- SiC (P63mc, #186), C primary knock-on atom (PKA), 4H polytype, on one of the polytype's inequivalent sites, bonded to 4 Si, 192-atom cell at 0 K, kicked about 3° off [10-10], 59° from pointing at a bonded neighbour, on a line that passes 0.7 Å from the Si atom 3.5 Å ahead, one trajectory after a recoil of 32.6 eV: HSE06 on r2SCAN geometries (remark: not checked against measurements) max. PE over trajectory frames (perfect lattice taken as zero) 26.85 eV